Within PET-OMat-S (machine-learned potential), Ag1 Mg5 Zn2 [I4/mcm, no. 140] is found to have an E_form of -0.10 eV atom⁻¹. SnS2 [Fd-3m] was studied in PET-OMat-S+D3(BJ) (machine-learned potential), where its E_form equals -0.55 eV atom⁻¹. Experimentally, SnS2 (P-3m1) has a formation enthalpy of -167 kJ/mol (298 K).